Simulation summary

We ran r2SCAN+rVV10 on one H2 molecule on free-standing graphene with a divacancy whose 4 rim atoms are replaced by N (dissociated and chemisorbed) (remark: one such state, which may not be the lowest) and found that its distance of its centre of mass from the sheet's mid-plane is 0.00 Å, its lateral distance of its centre of mass from the defect's centre is 0.00 Å, its Bader charge of the molecule's atoms together is 1.13 e, its shortest distance from the molecule's H to the sheet's N is 1.04 Å, its H-H distance between the molecule's formerly bonded atoms is 2.116 Å and its largest displacement of an atom of the sheet is 0.16 Å.